Q: What does r2SCAN meta-GGA give for Hf₂AgZn₃ (space group Fmmm)?
A: The energy of formation is -0.16 eV/atom.

Task: estimate the r2SCAN meta-GGA result for ZrMn₃P₂ (space group C2/m).
Answer: energy of formation -0.78 eV/atom

Q: What does r2SCAN+rVV10 give for BaCu₂BiSb (space group P4/nmm)?
A: The energy of formation is -0.50 eV/atom.

Q: What does r2SCAN meta-GGA give for La3Cu4Sn2Ge2 (space group Immm)?
A: The energy of formation is -0.64 eV/atom.

Q: What does r2SCAN+rVV10 give for RbAg₂Br₂Cl (space group P2₁/m)?
A: The energy of formation is -1.00 eV/atom.

Task: estimate the r2SCAN meta-GGA result for La₂ScRh₄P₃ (space group P4̄m2).
Answer: energy of formation -1.21 eV/atom

Task: estimate the r2SCAN meta-GGA result for PdGa₃Sn (space group P2₁/m).
Answer: energy of formation -0.18 eV/atom

Q: What does r2SCAN meta-GGA give for Ta₃Mn₈Si (space group P3m1)?
A: The energy of formation is -0.05 eV/atom.